{"formula": "trigonal MgZn5S2Te4", "sg": "P3m1, #156", "case": "at 6 GPa", "xc": "DFT (r2SCAN)", "lowest optical-branch frequency at the BZ center (negative for an imaginary mode) [cm⁻¹]": 23.43}
{"formula": "ZnN6", "sg": "C2", "xc": "DFT (PBEsol)", "lowest optical-branch frequency at the BZ center (negative for an imaginary mode) [cm⁻¹]": 54.27, "mean electronic dielectric constant ε_∞": 3.071, "static refractive index n(0) averaged over directions": 1.752}
{"formula": "orthorhombic Sr2Ru4Si3Ge", "sg": "Amm2, #38", "case": "at 5 GPa", "xc": "MACE-MPA-0 (machine-learned potential)", "lowest optical-branch frequency at the BZ center (negative for an imaginary mode) [cm⁻¹]": 103.6}
{"formula": "trigonal Be2PbZnTe4", "sg": "P3m1, #156", "case": "on the lattice of Be2HgZnTe4", "xc": "DFT (r2SCAN)", "lowest optical-branch frequency at the BZ center (negative for an imaginary mode) [cm⁻¹]": -29.14}
{"formula": "montroydite (mercury(II) oxide)", "sg": "Pnma, #62", "case": "-2% biaxial strain in the (001) plane", "xc": "rVV10", "lowest optical-branch frequency at the BZ center (negative for an imaginary mode) [cm⁻¹]": 35.27}
{"formula": "cubic MgSc2Au", "sg": "Fm-3m, #225", "xc": "PET-OMAD-S (machine-learned potential)", "lowest optical-branch frequency at the BZ center (negative for an imaginary mode) [cm⁻¹]": 77.20}
{"formula": "cubic HfRuIrAl", "sg": "F-43m, #216", "case": "+2% uniaxial strain along [111], other dimensions held", "xc": "MACE-MPA-0 (machine-learned potential)", "lowest optical-branch frequency at the BZ center (negative for an imaginary mode) [cm⁻¹]": 146.2}
{"formula": "tetragonal Zn3Sc2Os", "sg": "P4/mmm, #123", "xc": "SevenNet-0 (machine-learned potential)", "lowest optical-branch frequency at the BZ center (negative for an imaginary mode) [cm⁻¹]": 65.36}
{"formula": "monoclinic Mg2PbHg3Se3Te3", "sg": "Cm, #8", "xc": "DFT (r2SCAN)", "lowest optical-branch frequency at the BZ center (negative for an imaginary mode) [cm⁻¹]": 23.70}
{"formula": "orthorhombic ordered PbSe1.5S0.5", "sg": "Fmm2, #42", "xc": "vdW-DF-C09", "lowest optical-branch frequency at the BZ center (negative for an imaginary mode) [cm⁻¹]": -38.38}
{"formula": "ReRhCoSi", "sg": "F-43m", "xc": "MACE-MPA-0 (machine-learned potential)", "lowest optical-branch frequency at the BZ center (negative for an imaginary mode) [cm⁻¹]": -63.42}
{"formula": "Cu2CdPbS2Se2", "sg": "C2", "xc": "DFT (r2SCAN)", "lowest optical-branch frequency at the BZ center (negative for an imaginary mode) [cm⁻¹]": 54.03}
{"formula": "orthorhombic ordered Hf1.5Ti0.5Sn", "sg": "Fmm2, #42", "case": "on the lattice of Hf3TiGe2", "xc": "DFT (PBEsol)", "lowest optical-branch frequency at the BZ center (negative for an imaginary mode) [cm⁻¹]": 52.19}
{"formula": "BeSe", "sg": "P63/mmc", "xc": "DFT (PBEsol)", "lowest optical-branch frequency at the BZ center (negative for an imaginary mode) [cm⁻¹]": -166.6}
{"formula": "CaSn2Bi", "sg": "P4/mmm", "xc": "DFT (PBEsol)", "lowest optical-branch frequency at the BZ center (negative for an imaginary mode) [cm⁻¹]": 59.99}
{"formula": "hexagonal bismuth selenobromide (BiSeBr)", "sg": "P63mc, #186", "xc": "r2SCAN+D3(BJ)", "lowest optical-branch frequency at the BZ center (negative for an imaginary mode) [cm⁻¹]": 17.98}